DFT results

formula	space group	method	result
CuPdCl4	P-1	r2SCAN+rVV10	C44 11.4 GPa; C55 7.1 GPa; C66 5.6 GPa; C14 -2.9 GPa; C15 -0.5 GPa; C16 -0.6 GPa
CoVO3	P-1	r2SCAN+U	C44 66.9 GPa; C55 61.3 GPa; C66 98.0 GPa; C14 -5.6 GPa; C15 15.0 GPa; C16 0.8 GPa
MgPd4Sb	Cmmm	r²SCAN	C11 215 GPa; C12 131 GPa; C13 73.2 GPa; C22 170 GPa; C23 128 GPa; C33 211 GPa
IrIn2Sn	Cmcm	r²SCAN	C11 124 GPa; C12 92.2 GPa; C13 82.5 GPa; C22 201 GPa; C23 73.0 GPa; C33 113 GPa
Sr2LaBiO6	R-3	r²SCAN	C11 204 GPa; C12 95.2 GPa; C13 62.9 GPa; C33 154 GPa; C44 44.8 GPa; C14 -13.2 GPa
Ce4B2N5	C2/m	r²SCAN	C46 1.5 GPa
RbCuAl(PO4)2	P2_1/c	r²SCAN	C46 -6.5 GPa
HfRhPdPt	Pmmm	r²SCAN	C44 129 GPa; C55 130 GPa; C66 126 GPa
Rb5LiNiSi2O8	C2/c	r2SCAN+U	C11 56.7 GPa; C12 17.3 GPa; C13 40.8 GPa; C22 62.3 GPa; C23 25.1 GPa; C33 73.1 GPa
Y4Ru3Ag	P4/mmm	r²SCAN	C11 187 GPa; C12 50.1 GPa; C13 70.5 GPa; C33 137 GPa; C44 36.4 GPa; C66 35.9 GPa
Ga5As2PS3	Pmm2	r²SCAN	C11 129 GPa; C12 11.4 GPa; C13 34.2 GPa; C22 116 GPa; C23 32.2 GPa; C33 81.3 GPa
Zr2As2SeS	Imm2	r²SCAN	C11 166 GPa; C12 37.9 GPa; C13 64.4 GPa; C22 281 GPa; C23 53.0 GPa; C33 179 GPa